Calculated properties

| crystal | space group | case | theory | remark | energy of substitution [eV] |
|---|---|---|---|---|---|
| Sn$_4$La$_3$Ca$_3$ | #38 | lanthanum-site zirconium (Zr$_{\mathrm{La}}$) (site 1 of 2), 1 in 9 | AM05 | doubtful: it includes the strain energy of another functional's geometry | 1.37 |
| Zr3MoRu2Si3 | Cm | Nb substituting for Zr (site 1 of 2), 1 in 9 | WC | doubtful: it includes the strain energy of another functional's geometry | 0.71 |